Computed values

tetragonal Pb3SnGe4 (I-42m, no. 121) / optB88-vdW (remark: doubtful: it includes the strain energy of another functional's geometry) / formation energy from the elements: 0.19 eV/atom
rhombohedral Sb2Se3 (R-3m, no. 166) / r2SCAN+D4 / formation energy from the elements: -0.27 eV/atom [measured: Sb2Se3 (phase not stated): formation enthalpy = -133 kJ/mol (298.15 K, derived from enthalpy of mixing at 935 K, liquid mixing calorimetry)]
hexagonal ZnS / LDA (remark: doubtful: it includes the strain energy of another functional's geometry) / formation energy from the elements: -0.90 eV/atom [measured: ZnS (phase not stated): formation enthalpy = -206 kJ/mol (298 K)]
vacancy-ordered double perovskite SnCs2Cl6 / LDA / formation energy from the elements: -1.76 eV/atom
monoclinic AlGa2InAsN3 (Cm, no. 8) / r2SCAN / formation energy from the elements: -0.38 eV/atom
trigonal Sn3Si8Ge (P31m, no. 157) / PET-OMat-S (machine-learned potential) / formation energy from the elements: 0.14 eV/atom
orthorhombic Al3InAs2Sb2 (Pmm2, no. 25) / PET-MAD-S 1.6 (machine-learned potential) / formation energy from the elements: -0.36 eV/atom
tetragonal NbHfO4 (I41/amd, no. 141) / PBE / formation energy from the elements: -2.83 eV/atom
trigonal ZnCdMgO3 (P3m1, no. 156) / LDA (remark: doubtful: it includes the strain energy of another functional's geometry) / formation energy from the elements: -1.80 eV/atom
cubic Zr3HfN4 (Pm-3m, no. 221) / PBE / formation energy from the elements: -1.73 eV/atom
tetragonal TiHf2N3 (I4/mmm, no. 139) / PET-OMAD-S (machine-learned potential) / formation energy from the elements: -1.93 eV/atom
monoclinic TiHfS2Se2 (Pm, no. 6) / r2SCAN+rVV10 (remark: doubtful: it includes the strain energy of another functional's geometry) / formation energy from the elements: -1.56 eV/atom
rhombohedral Al6GaN7 (R3m, no. 160) / vdW-DF (remark: doubtful: it includes the strain energy of another functional's geometry) / formation energy from the elements: -1.49 eV/atom
La2O2Bi2SeS3, nanosheet / PBE / formation energy from the elements: -1.73 eV/atom
orthorhombic W2GeSi3 (Amm2, no. 38) / PBEsol / formation energy from the elements: -0.32 eV/atom
Ta3MoSe8 (Cm) / rev-vdW-DF2 / formation energy from the elements: -0.77 eV/atom